Calculated properties

We ran HSE on N_O in the TiN(001)–m-HfO2(010)–TiN(001) capacitor stack with 3.7 surplus O per nm² (in m-HfO2, 4.3 Å from the outermost atomic plane of the electrode at interface 1, coordinated by 3 Hf, 9.4×10¹³ cm⁻²) (remark: one site in one model; not checked against measurements) and found that its E_f at the electrode's EF (N2 and O2 molecule references) is 3.54 eV.